Simulation summary

| compound | system | theory | remark | ΦB,p at the metal/oxide interface [eV] |
|---|---|---|---|---|
| stack of amorphous SiO2 between TiN(001) electrodes with 1.7 extra O atoms/nm² | interface number 2 | hybrid DFT (HSE06) | one small model of the interface; this method failed its lab check on electron barriers | 4.70 |
| stack of amorphous HfO2 between TaN(001) electrodes with 4.8 extra O atoms/nm² | interface number 1 | DFT (PBEsol) | one small model of the interface; the same calculation in HSE06 failed its lab check on electron barriers | 2.79 |
| a stack of amorphous HfO2 between Pt(111) electrodes | interface 2 | DFT (PBEsol) | one small model of the interface; the same calculation in HSE06 failed its lab check on electron barriers | 1.36 |
| a-SiO2 film with Mo(110) top and bottom electrodes and 1.8 × 10¹⁴ extra O atoms/cm² | interface number 2 | DFT (PBEsol) | one small model of the interface; the same calculation in HSE06 failed its lab check on electron barriers | 3.40 |
| stack of amorphous Ta2O5 between TiN(001) electrodes with 5.2 extra O atoms/nm² | interface number 1 | DFT (r2SCAN) | one small model of the interface; the same calculation in HSE06 failed its lab check on electron barriers | 2.63 |
| a-HfO2 film with W(110) top and bottom electrodes and 6.2 × 10¹⁴ extra O atoms/cm² | interface number 1 | DFT (r2SCAN) | one small model of the interface; the same calculation in HSE06 failed its lab check on electron barriers | 3.37 |
| stack of monoclinic HfO2(010) between Mo(110) electrodes | interface number 2 | DFT (PBEsol) | one small model of the interface; the same calculation in HSE06 failed its lab check on electron barriers | 3.08 |
| a-Al2O3 film with W(110) top and bottom electrodes and 6.2 × 10¹⁴ extra O atoms/cm² | interface number 1 | hybrid DFT (HSE06) | one small model of the interface; this method failed its lab check on electron barriers | 4.03 |
| a stack of amorphous HfO2 between Ti3AlC(001) electrodes | interface 1 | DFT (r2SCAN) | one small model of the interface; the same calculation in HSE06 failed its lab check on electron barriers | 3.54 |
| stack of orthorhombic Hf0.5Zr0.5O2 between TiN(111) electrodes | interface number 2 | DFT (PBEsol) | one small model of the interface; the same calculation in HSE06 failed its lab check on electron barriers | 3.45 |
| symmetric TiN(001)/a-ZrO2/TiN(001) capacitor structure | interface number 1 | DFT (r2SCAN) | one small model of the interface; the same calculation in HSE06 failed its lab check on electron barriers | 3.25 |